Simulation summary

At the r²SCAN+U level, MgNiAl4O8 in R3m, no. 160 shows a principal EFG component Vzz at the Mg site of -0.197 ×10²¹ V/m², an asymmetry parameter η of the Mg EFG tensor of 0.00, a Mg quadrupolar coupling constant CQ (absolute value) of 0.946 MHz, a highest pure quadrupole resonance frequency of magnesium of 0.284 MHz, a principal EFG component Vzz at the Ni site of -0.031 ×10²¹ V/m² and an asymmetry parameter η of the Ni EFG tensor of 0.00.
According to DFT-r2SCAN, ordered Cu7Ge0.5Si0.5 in Amm2, no. 38 has a principal EFG component Vzz at the Ge site of 3.50 ×10²¹ V/m², an asymmetry parameter η of the Ge EFG tensor of 0.39, a Ge quadrupolar coupling constant CQ (absolute value) of 16.6 MHz, a highest pure quadrupole resonance frequency of germanium of 2.73 MHz, a principal EFG component Vzz at the Si site of 1.98 ×10²¹ V/m² and an asymmetry parameter η of the Si EFG tensor of 0.36.
At the DFT-r2SCAN level, Pt2RhAl in Cmmm, no. 65 shows a principal EFG component Vzz at the Rh site of 5.06 ×10²¹ V/m², an asymmetry parameter η of the Rh EFG tensor of 0.68, a principal EFG component Vzz at the Al site of 0.86 ×10²¹ V/m², an asymmetry parameter η of the Al EFG tensor of 0.06, an Al quadrupolar coupling constant CQ (absolute value) of 3.04 MHz and a highest pure quadrupole resonance frequency of aluminum of 0.912 MHz.
At the r²SCAN+rVV10 level, NaTc12Br25 in P-1, no. 2 shows a principal EFG component Vzz at the Na site of -0.66 ×10²¹ V/m², an asymmetry parameter η of the Na EFG tensor of 0.46, a Na quadrupolar coupling constant CQ (absolute value) of 1.66 MHz and a highest pure quadrupole resonance frequency of sodium of 0.858 MHz.
According to r²SCAN+rVV10, C16H12CdN10S2 in P-1, no. 2 has a principal EFG component Vzz at the Cd site of 8.72 ×10²¹ V/m², an asymmetry parameter η of the Cd EFG tensor of 0.54, a principal EFG component Vzz at the S site of 20.9 ×10²¹ V/m², an asymmetry parameter η of the S EFG tensor of 0.26, a S quadrupolar coupling constant CQ (absolute value) of 35.0 MHz and a highest pure quadrupole resonance frequency of sulfur of 17.7 MHz.
At the DFT-r2SCAN level, LaY3 in Cmcm shows a principal EFG component Vzz at the La site of 4.43 ×10²¹ V/m², an asymmetry parameter η of the La EFG tensor of 0.63, a La quadrupolar coupling constant CQ (absolute value) of 22.1 MHz and a highest pure quadrupole resonance frequency of lanthanum of 4.53 MHz.
According to DFT-r2SCAN, BaTeO4 in Pbcn, no. 60 has a principal EFG component Vzz at the Ba site of -10.8 ×10²¹ V/m², an asymmetry parameter η of the Ba EFG tensor of 0.89, a Ba quadrupolar coupling constant CQ (absolute value) of 61.7 MHz, a highest pure quadrupole resonance frequency of barium of 34.7 MHz, a principal EFG component Vzz at the Te site of 11.4 ×10²¹ V/m² and an asymmetry parameter η of the Te EFG tensor of 0.49.
At the DFT-r2SCAN level, Sr3ZnIn in Cmcm, no. 63 shows a principal EFG component Vzz at the Zn site of -0.33 ×10²¹ V/m², an asymmetry parameter η of the Zn EFG tensor of 0.08, a Zn quadrupolar coupling constant CQ (absolute value) of 0.987 MHz, a highest pure quadrupole resonance frequency of zinc of 0.296 MHz, a principal EFG component Vzz at the In site of 2.54 ×10²¹ V/m² and an asymmetry parameter η of the In EFG tensor of 0.26.